DFT results

Crystal, Symmetry, System, Theory, Remark, Result, experiment
ZrIrAl, P-62m, -, SevenNet-l3i5 (machine-learned potential), -, elastic constant C44 25.03 GPa; Poisson's ratio (Hill average) 0.441; longitudinal speed of sound in a polycrystal 4.157 km/s; transverse speed of sound in a polycrystal 1.353 km/s; elastic Debye temperature 176.2 K, -
Ti5MoCo4, P4/mmm, -, SevenNet-0 (machine-learned potential), -, elastic constant C44 12.45 GPa; Poisson's ratio (Hill average) 0.444; longitudinal speed of sound in a polycrystal 5.392 km/s; transverse speed of sound in a polycrystal 1.708 km/s; elastic Debye temperature 241.8 K, -
ordered Zr0.125Ti0.875S, P-6m2, -, PET-MAD-S 1.6 (machine-learned potential), -, elastic constant C44 99.35 GPa; Poisson's ratio (Hill average) 0.233; longitudinal speed of sound in a polycrystal 6.991 km/s; transverse speed of sound in a polycrystal 4.124 km/s; elastic Debye temperature 547.5 K, -
Pt3Pd2Cu, P-3m1, -, PET-OMat-S (machine-learned potential), -, elastic constant C44 37.38 GPa; Poisson's ratio (Hill average) 0.372; longitudinal speed of sound in a polycrystal 4.179 km/s; transverse speed of sound in a polycrystal 1.889 km/s; elastic Debye temperature 257.7 K, -
LuGaO3, Pm-3m, -, BEEF-vdW, -, elastic constant C44 91.73 GPa; Poisson's ratio (Hill average) 0.274; longitudinal speed of sound in a polycrystal 6.040 km/s; transverse speed of sound in a polycrystal 3.371 km/s; elastic Debye temperature 498.6 K, -
Cs2MnBr4, I4/mmm, -, HSE06, not the ground state, elastic constant C44 4.12 GPa; largest spin moment on one atom 4.686 μB; Poisson's ratio (Hill average) 0.302; longitudinal speed of sound in a polycrystal 2.479 km/s; transverse speed of sound in a polycrystal 1.319 km/s; elastic Debye temperature 130.5 K, -
NiW8, I4/mmm, -, EAM (force field), -, elastic constant C44 148.9 GPa; Poisson's ratio (Hill average) 0.278; longitudinal speed of sound in a polycrystal 5.013 km/s; transverse speed of sound in a polycrystal 2.779 km/s; elastic Debye temperature 369.4 K, -
Zn3InAlS6, R3, -, PET-OMat-S (machine-learned potential), -, elastic constant C44 23.06 GPa; Poisson's ratio (Hill average) 0.255; longitudinal speed of sound in a polycrystal 4.590 km/s; transverse speed of sound in a polycrystal 2.631 km/s; elastic Debye temperature 309.9 K, -
Fe4CoMn3, P4/mmm, -, PET-OMat-S (machine-learned potential), -, elastic constant C44 129.4 GPa; Poisson's ratio (Hill average) 0.170; longitudinal speed of sound in a polycrystal 5.096 km/s; transverse speed of sound in a polycrystal 3.215 km/s; elastic Debye temperature 472.9 K, -
BaRhO6I, P312, -, r²SCAN, -, elastic constant C44 36.64 GPa; Poisson's ratio (Hill average) 0.327; longitudinal speed of sound in a polycrystal 5.249 km/s; transverse speed of sound in a polycrystal 2.660 km/s; elastic Debye temperature 357.8 K, -
Ba3FeSb2O6, P-3m1, -, CHGNet 0.3.0 (machine-learned potential), -, elastic constant C44 12.57 GPa; Poisson's ratio (Hill average) 0.365; longitudinal speed of sound in a polycrystal 3.321 km/s; transverse speed of sound in a polycrystal 1.530 km/s; elastic Debye temperature 192.4 K, -
Pd4Zn5, I4/mmm, -, PET-OMat-S (machine-learned potential), -, elastic constant C44 49.48 GPa; Poisson's ratio (Hill average) 0.397; longitudinal speed of sound in a polycrystal 4.011 km/s; transverse speed of sound in a polycrystal 1.661 km/s; elastic Debye temperature 228.0 K, -
TiC, P-6m2, using the WC cell parameters, MACE-MPA-0 (machine-learned potential), -, elastic constant C44 27.13 GPa; Poisson's ratio (Hill average) 0.409; longitudinal speed of sound in a polycrystal 8.526 km/s; transverse speed of sound in a polycrystal 3.340 km/s; elastic Debye temperature 519.1 K, "unstrained TiC (Fm-3m): longitudinal speed of sound 10.03 km/s (298 K), transverse speed of sound 6.1 km/s (ceramic, 96% dense, pulse-echo ultrasonic), Debye temperature 860 K (calorimetric); unstrained TiC (face centered cubic, Fm-3m): Poisson's ratio 0.19"
Fe3Mn2, I4/mmm, -, PET-OMat-S (machine-learned potential), -, elastic constant C44 114.2 GPa; Poisson's ratio (Hill average) 0.304; longitudinal speed of sound in a polycrystal 5.894 km/s; transverse speed of sound in a polycrystal 3.128 km/s; elastic Debye temperature 464.2 K, -
LiTaTe2, P6_3/mmc, -, SevenNet-0 (machine-learned potential), -, elastic constant C44 19.09 GPa; Poisson's ratio (Hill average) 0.337; longitudinal speed of sound in a polycrystal 3.077 km/s; transverse speed of sound in a polycrystal 1.527 km/s; elastic Debye temperature 178.8 K, -
Ti5Pt4Au, P4/mmm, -, EAM (force field), -, elastic constant C44 48.93 GPa; Poisson's ratio (Hill average) 0.399; longitudinal speed of sound in a polycrystal 3.920 km/s; transverse speed of sound in a polycrystal 1.610 km/s; elastic Debye temperature 213.1 K, -
Rh6MnCuGa8, I4/mmm, -, MACE-MPA-0 (machine-learned potential), -, elastic constant C44 60.71 GPa; Poisson's ratio (Hill average) 0.359; longitudinal speed of sound in a polycrystal 4.624 km/s; transverse speed of sound in a polycrystal 2.168 km/s; elastic Debye temperature 301.6 K, -
USi3, Pm-3m, -, PBEsol, -, elastic constant C44 128.9 GPa; Poisson's ratio (Hill average) 0.196; longitudinal speed of sound in a polycrystal 5.899 km/s; transverse speed of sound in a polycrystal 3.627 km/s; elastic Debye temperature 474.7 K, -
KCaSbCl6, P312, -, PET-OMat-S (machine-learned potential), -, elastic constant C44 4.86 GPa; Poisson's ratio (Hill average) 0.321; longitudinal speed of sound in a polycrystal 2.928 km/s; transverse speed of sound in a polycrystal 1.503 km/s; elastic Debye temperature 155.6 K, -
Ta8Pb, I4/mmm, -, PET-OMat-S (machine-learned potential), -, elastic constant C44 81.49 GPa; Poisson's ratio (Hill average) 0.357; longitudinal speed of sound in a polycrystal 3.786 km/s; transverse speed of sound in a polycrystal 1.783 km/s; elastic Debye temperature 223.8 K, -
ZrTiFe2Ir2Al2, P-4m2, -, PET-OMat-S (machine-learned potential), -, elastic constant C44 101.2 GPa; Poisson's ratio (Hill average) 0.275; longitudinal speed of sound in a polycrystal 5.732 km/s; transverse speed of sound in a polycrystal 3.195 km/s; elastic Debye temperature 437.6 K, -
NbRhAl5, P4/mmm, -, PET-OMAD-S (machine-learned potential), -, elastic constant C44 72.27 GPa; Poisson's ratio (Hill average) 0.279; longitudinal speed of sound in a polycrystal 6.527 km/s; transverse speed of sound in a polycrystal 3.615 km/s; elastic Debye temperature 476.5 K, -
TiRhCoPb, R3m, -, PET-OMat-S (machine-learned potential), -, elastic constant C44 34.67 GPa; highest zone-centre vibration of the computed cell 227.2 cm⁻¹; Poisson's ratio (Hill average) 0.377; longitudinal speed of sound in a polycrystal 4.275 km/s; transverse speed of sound in a polycrystal 1.901 km/s; elastic Debye temperature 253.4 K, -
HfTaAl, P6_3/mmc, using the HfZrAl cell parameters, PBEsol, -, elastic constant C44 49.93 GPa; Poisson's ratio (Hill average) 0.267; longitudinal speed of sound in a polycrystal 4.051 km/s; transverse speed of sound in a polycrystal 2.285 km/s; elastic Debye temperature 280.5 K, -
Sc2Ir3PdSi4, P-4m2, -, SevenNet-0 (machine-learned potential), -, elastic constant C44 15.09 GPa; Poisson's ratio (Hill average) 0.459; longitudinal speed of sound in a polycrystal 4.545 km/s; transverse speed of sound in a polycrystal 1.250 km/s; elastic Debye temperature 167.8 K, -
Cu, -, -, r²SCAN, -, elastic constant C44 93.80 GPa; Poisson's ratio (Hill average) 0.340; longitudinal speed of sound in a polycrystal 5.106 km/s; transverse speed of sound in a polycrystal 2.512 km/s; elastic Debye temperature 372.3 K, "C44 75 GPa (from elastic measurements), Poisson's ratio 0.33 (polycrystal, cast), longitudinal speed of sound 5.01 km/s (approximate), transverse speed of sound 2325 m/s (293 K), Debye temperature 345 K (0 K, from elastic constants)"
SrScSb, I4/mmm, -, SevenNet-l3i5 (machine-learned potential), -, elastic constant C44 18.08 GPa; Poisson's ratio (Hill average) 0.306; longitudinal speed of sound in a polycrystal 3.801 km/s; transverse speed of sound in a polycrystal 2.010 km/s; elastic Debye temperature 214.6 K, -
Zr2GeP3, P-4m2, -, PET-MAD-S 1.6 (machine-learned potential), -, elastic constant C44 43.46 GPa; Poisson's ratio (Hill average) 0.259; longitudinal speed of sound in a polycrystal 5.994 km/s; transverse speed of sound in a polycrystal 3.416 km/s; elastic Debye temperature 436.3 K, -
Ag2InO4, I4_1/a, -, MACE-MPA-0 (machine-learned potential), -, elastic constant C44 29.30 GPa; Poisson's ratio (Hill average) 0.354; longitudinal speed of sound in a polycrystal 4.799 km/s; transverse speed of sound in a polycrystal 2.282 km/s; elastic Debye temperature 329.9 K, -
Li4IrO4, I4/m, -, HISS, not the ground state, elastic constant C44 32.70 GPa; largest spin moment on one atom 1.619 μB; Poisson's ratio (Hill average) 0.300; longitudinal speed of sound in a polycrystal 4.827 km/s; transverse speed of sound in a polycrystal 2.580 km/s; elastic Debye temperature 392.9 K, -
Ti5W4, P-3m1, -, PET-OMat-S (machine-learned potential), -, elastic constant C44 26.83 GPa; Poisson's ratio (Hill average) 0.408; longitudinal speed of sound in a polycrystal 4.253 km/s; transverse speed of sound in a polycrystal 1.678 km/s; elastic Debye temperature 223.1 K, -
IrCo4Ni2, R3m, -, PET-OMat-S (machine-learned potential), -, elastic constant C44 90.29 GPa; Poisson's ratio (Hill average) 0.274; longitudinal speed of sound in a polycrystal 5.583 km/s; transverse speed of sound in a polycrystal 3.113 km/s; elastic Debye temperature 455.6 K, -